DFT results

1. TiIrGe (space group Pnma), (001) surface, 14.7 Å film: r2SCAN+SOC (remark: doubtful: it includes the strain energy of another functional's geometry) surface energy 2.21 J/m2
2. Yb₄Rh₇Sb₆ (space group Im-3m, no. 229), substitutional gold on the rhodium site (AuRh) (6-fold site), 1-in-14 replacement: AM05 density of states within about 0.4 eV of the Fermi level 0.390 states/eV per atom
3. CoAuCuSn₃(10-10) surface (space group P-3m1, no. 164), 7.0 Å slab: r²SCAN mean distance to the nearest neighbour 2.557 Å, distance between the film's outermost nuclei 5.668 Å, shortest distance between two atoms 2.491 Å
4. La₄SnPbO₁₀ (space group P2/m, no. 10): DFT-LDA (remark: doubtful: it includes the strain energy of another functional's geometry) energy of formation -3.01 eV/atom
5. BaAg₁₀Zn₂ (space group P-1, no. 2), neutral vacant silver site (VAg) (site 6 of 6), supercell of 26 atoms: GGA-PBEsol density of states within about 0.4 eV of the Fermi level 0.331 states/eV per atom
6. LaNiO₃ (space group Imma, no. 74), neutral interstitial lithium (Liᵢ), 40-atom supercell, referenced to the pure elements: r²SCAN defect formation energy 0.34 eV
7. CoSn2 (space group I4/mcm), Bi substituting for Co, 1 in 8: DFT-LDA (remark: doubtful: it includes the strain energy of another functional's geometry) substitution energy 2.99 eV
8. Nb₂CoIrPb₂ (space group P-4m2, no. 115): SevenNet-0 (machine-learned potential) elastic Debye temperature 160.5 K
9. Sb2SnSe5 (space group P1), neutral Sb vacancy (site 1 of 2), 32-atom cell: r2SCAN+D3(BJ) net spin moment of the cell 1 μB, largest spin moment on one atom 0.346 μB
10. Ti₄RuAg (space group P4/mmm, no. 123): GGA-PBEsol elastic constant C33 186.4 GPa, elastic constant C44 87.25 GPa, Poisson's ratio (Hill average) 0.283, longitudinal speed of sound in a polycrystal 5.913 km/s, transverse speed of sound in a polycrystal 3.251 km/s, elastic Debye temperature 430.1 K
11. Mg₂Cd₃Hg₃Se₂Te₆ (space group P1, no. 1): r²SCAN hole mass (harmonic mean over directions) 0.202 m_e, energy of mixing from MgCd3SeTe3 and MgHg3SeTe3 in the Cm structure 2.033 meV/atom
12. Hf₅Se₄(110) surface (space group I4/m, no. 87), 21.9 Å slab: GGA-PBEsol work function 3.51 eV
13. IrRhZnAl(110) surface (space group F-43m, no. 216), 8.4 Å slab: OFR2 (remark: doubtful) density of states within about 0.2 eV of the Fermi level 0.532 states/eV per atom
14. Si₇C₅ (space group Pm, no. 6): GGA-PBEsol density of states within about 0.4 eV of the Fermi level 0.166 states/eV per atom
15. WPt₂ (space group Immm, no. 71), substitutional bismuth on the tungsten site (BiW), 1-in-9 replacement: HSE substitution energy 2.22 eV
16. CaB₂N₃H₁₃ (space group P2₁/c, no. 14), substitutional carbon on the nitrogen site (CN) (site 3 of 3), 1-in-12 replacement: DD-PBE0 calculated widest gap near the Fermi level 5.569 eV, calculated gap between filled and empty levels 5.569 eV, net spin moment of the cell 1 μB, largest spin moment on one atom 0.207 μB
17. V₁₃W₃ (space group Amm2, no. 38), substitutional niobium on the tungsten site (Nb_W) (next to 12 V and 2 W), 1-in-6 replacement: GGA-PBEsol substitution energy 0.41 eV
18. Ti₃CrAl₂C₂ (space group P3m1, no. 156), neutral vacant aluminum site (VAl) (next to 6 Al, 3 Cr and 3 Ti), supercell of 32 atoms: HSE density of states within about 0.4 eV of the Fermi level 0.267 states/eV per atom, spin polarisation near the Fermi level 0.96 %, net spin moment of the cell 7.807 μB, largest spin moment on one atom 2.217 μB
19. ordered Mg₀.₈Zn₀.₂Cu(110) surface (space group P4/mmm, no. 123), 4.4 Å slab: HSEsol work function 3.58 eV
20. Ti₅RhSb₂(101) surface (space group I4/mcm, no. 140), 4.6 Å slab: GGA-PBEsol surface energy 1.60 J/m2
21. KAgCl₃ (space group C2/c, no. 15): r²SCAN bulk modulus 16 GPa
22. YWN3 (space group Pmc21), (010) surface, 5.9 Å film: HSE ionization energy 5.93 eV
23. KRb₃Li₄Te₄ (space group I4mm, no. 107): GGA-PBEsol shear modulus (Hill average) 11.46 GPa, Young's modulus (Hill average) 28.83 GPa, highest zone-centre vibration of the computed cell 323.4 cm⁻¹, energy of mixing from RbLiTe and KLiTe in the P4/nmm structure 1.772 meV/atom, Poisson's ratio (Hill average) 0.258, longitudinal speed of sound in a polycrystal 3.061 km/s
24. SrSi6 (space group Cmcm), Ni substituting for Si (site 2 of 3), 1 in 36: WC density of states within about 0.4 eV of the Fermi level 0.308 states/eV per atom
25. Cu3AgIn4Te8 (space group R3m): PET-MAD-S 1.6 (machine-learned potential) elastic constant C44 12.32 GPa, highest zone-centre vibration of the computed cell 194.6 cm⁻¹, energy of mixing from CuInTe2 and AgInTe2 in the R3m structure -0.278 meV/atom, Poisson's ratio (Hill average) 0.333, longitudinal speed of sound in a polycrystal 3.268 km/s, transverse speed of sound in a polycrystal 1.635 km/s
26. Ca₂PbI₆ (space group P-31m, no. 162), two-dimensional crystal, 3 monolayers: rVV10 electron affinity 3.25 eV
27. Ti₃Nb₃Al₁₀ (space group Cmmm, no. 65), substitutional hafnium on the niobium site (HfNb) (next to 12 Al), 1-in-6 replacement: HSE density of states within about 0.4 eV of the Fermi level 0.373 states/eV per atom
28. VSn₂, slab cut parallel to the (0001) plane, around 7 angstroms thick, outermost tin swapped out for aluminum: r²SCAN calculated band gap 0.00 eV
29. TaVGe (space group P4/nmm, no. 129), neutral vacant germanium site (Va_Ge), supercell of 24 atoms: r²SCAN density of states within about 0.4 eV of the Fermi level 0.558 states/eV per atom
30. SrCaZnPAs (space group Cmc21): HSE calculated widest gap near the Fermi level 1.456 eV, calculated gap between filled and empty levels 1.456 eV
31. TbPo (space group Fm-3m, no. 225): HISS net moment 3.14 μB/atom
32. Li₃CuCl₄ (space group R3m, no. 160): r²SCAN lattice constant a 3.845 Å, lattice constant c 37.54 Å